Calculated properties

According to PBEsol, tetragonal Pb2SnTiO6 [P4/mmm, tetragonal] has a lattice constant a of 4.010 Å, a lattice constant c of 7.967 Å, a density of 8.774 g/cm³, a mean distance to the nearest neighbour of 2.131 Å, a shortest distance from O to its first shell of neighbours of 1.916 Å and a longest distance from O to its first shell of neighbours of 2.067 Å. At the PBEsol level, tetragonal CdFeO2 [P4/mmm, tetragonal] (at 4.5 GPa) shows a lattice constant a of 3.821 Å, a density of 7.503 g/cm³, a mean distance to the nearest neighbour of 2.043 Å, a shortest distance from Fe to its first shell of neighbours of 1.911 Å, a longest distance from Fe to its first shell of neighbours of 1.911 Å and a change in volume of -3.184 %.